| Formula | System | Theory | Result |
|---|---|---|---|
| hydroxylated m-HfO2(-111), OH_t = 2.3 nm⁻² and OH_br = 2.3 nm⁻² (t = terminal, br = bridging) | reaction O-H* + O-Ga(OH)2* → (O)2Ga(OH)* + H2O (condensation; following O-H* + GaMe3 → O-GaMe2* + CH4 and then O-GaMe2* + H2O → O-GaMe(OH)* + CH4 and then O-GaMe(OH)* + H2O → O-Ga(OH)2* + CH4; the grafted Ga is bonded to one O and one OH of the surface), 1.31 nm² cell | r2SCAN+rVV10 | Bader charge on the reacting H atom in the transition state 0.62 e; Bader charge on the reacting Ga atom in the transition state 1.93 e |
| GaAs(110), with one OH on each top Ga and one H on each top As | reaction O-H* + Ti(NMe2)4 → O-Ti(NMe2)3* + HNMe2 (first ligand exchange), 1.35 nm² cell | r2SCAN+rVV10 | Bader charge on the reacting H atom in the transition state 0.58 e; Bader charge on the reacting Ti atom in the transition state 2.09 e; Bader charge on the reacting N atom in the transition state -1.20 e |